Computed values

[DD-PBE0 on HSE06 geometries] rutile SnO2 [P42/mnm], vacancy of Sn, charge -3, spin 1/2, about C1 symmetry, nucleus: Sn with 6 O at 1.96 to 2.11 Å, 3.84 Å from the atom with the most spin (remark: the isotropic part lacks core polarization): isotropic ¹¹⁹Sn hyperfine coupling constant A_iso = 12.3 MHz, axial component b of the tin-119 hyperfine tensor (A∥ = A_iso + 2b) = -0.50 MHz